## trigonal molybdenum silicide (Mo2Si) in P-31m, no. 162
anisotropic Eliashberg theory in r²SCAN results
Tc within anisotropic Migdal-Eliashberg theory at the r2SCAN level: 0.3 K

## Ti2InC MAX phase
anisotropic Eliashberg theory in r²SCAN results
Tc within anisotropic Migdal-Eliashberg theory at the r2SCAN level: 0.0 K
expt.: superconducting temperature 3.1 K

## orthorhombic platinum nickel germanide (Pt2NiGe) in Fmmm, no. 69
anisotropic Eliashberg theory in r²SCAN results
Tc within anisotropic Migdal-Eliashberg theory at the r2SCAN level: 0.0 K

## tetragonal intermetallic Mo7Tc in P4/mmm, no. 123
anisotropic Eliashberg theory in r²SCAN results
Tc within anisotropic Migdal-Eliashberg theory at the r2SCAN level: 11.2 K

## Cu3SeBr2 in Imm2
anisotropic Eliashberg theory in r²SCAN results
Tc within anisotropic Migdal-Eliashberg theory at the r2SCAN level: 0.0 K

## monoclinic neodymium erbium telluride (Nd2Er3Te6) in C2/m, no. 12
anisotropic Eliashberg theory in r²SCAN results
Tc within anisotropic Migdal-Eliashberg theory at the r2SCAN level: 0.2 K

## TiV5C6 in C2/m
anisotropic Eliashberg theory in r²SCAN results
Tc within anisotropic Migdal-Eliashberg theory at the r2SCAN level: 16.3 K

## monoclinic scandium oxide (Sc5O7) in C2/m, no. 12
anisotropic Eliashberg theory in r²SCAN results
Tc within anisotropic Migdal-Eliashberg theory at the r2SCAN level: 0.0 K

## La2PtGe in Amm2
anisotropic Eliashberg theory in r²SCAN results
Tc within anisotropic Migdal-Eliashberg theory at the r2SCAN level: 0.0 K

## hexagonal intermetallic PmCu3 in P6_3/mmc, no. 194
anisotropic Eliashberg theory in r²SCAN results
Tc within anisotropic Migdal-Eliashberg theory at the r2SCAN level: 1.8 K

## trigonal Lu3SeS2 in P-3m1, no. 164
anisotropic Eliashberg theory in r²SCAN results
Tc within anisotropic Migdal-Eliashberg theory at the r2SCAN level: 6.0 K

## monoclinic Sr2CaSi2N2 in P2_1/m, no. 11
anisotropic Eliashberg theory in r²SCAN results
Tc within anisotropic Migdal-Eliashberg theory at the r2SCAN level: 0.0 K

## tetragonal hafnium zirconium nitride (HfZrN2) in P4/mmm, no. 123
anisotropic Eliashberg theory in r²SCAN results
Tc within anisotropic Migdal-Eliashberg theory at the r2SCAN level: 14.2 K

## trigonal intermetallic La6TcCo in P-31m, no. 162
anisotropic Eliashberg theory in r²SCAN results
Tc within anisotropic Migdal-Eliashberg theory at the r2SCAN level: 3.2 K

## orthorhombic titanium diarsenide (TiAs2) in Pnnm, no. 58
anisotropic Eliashberg theory in r²SCAN results
Tc within anisotropic Migdal-Eliashberg theory at the r2SCAN level: 0.0 K

## orthorhombic intermetallic Ba4Ag3Zn in Pmm2, no. 25
anisotropic Eliashberg theory in r²SCAN results
Tc within anisotropic Migdal-Eliashberg theory at the r2SCAN level: 0.2 K

## tetragonal hafnium titanium carbide (Hf4TiC5) in I4/m, no. 87
anisotropic Eliashberg theory in r²SCAN results
Tc within anisotropic Migdal-Eliashberg theory at the r2SCAN level: 0.0 K

## Ni6SiAs in Cmcm
anisotropic Eliashberg theory in r²SCAN results
Tc within anisotropic Migdal-Eliashberg theory at the r2SCAN level: 0.0 K

## rhombohedral gold antimonide (AuSb3) in R-3m, no. 166
anisotropic Eliashberg theory in r²SCAN results
Tc within anisotropic Migdal-Eliashberg theory at the r2SCAN level: 6.0 K
expt.: Au0.25Sb0.75 (alloy, simple cubic, Pm-3m): superconducting temperature 6.7 K (metastable phase)

## monoclinic Sc3SbS2 in C2/c, no. 15
anisotropic Eliashberg theory in r²SCAN results
Tc within anisotropic Migdal-Eliashberg theory at the r2SCAN level: 2.0 K

## Sc3CO2 in Immm
anisotropic Eliashberg theory in r²SCAN results
Tc within anisotropic Migdal-Eliashberg theory at the r2SCAN level: 0.0 K

## Hf2ZrO in Cc
anisotropic Eliashberg theory in r²SCAN results
Tc within anisotropic Migdal-Eliashberg theory at the r2SCAN level: 0.0 K

## trigonal calcium aluminum silicide (Ca3Al4Si6) in P-3m1, no. 164
anisotropic Eliashberg theory in r²SCAN results
Tc within anisotropic Migdal-Eliashberg theory at the r2SCAN level: 0.9 K

## Ho4S3 in R-3m
anisotropic Eliashberg theory in r²SCAN results
Tc within anisotropic Migdal-Eliashberg theory at the r2SCAN level: 0.0 K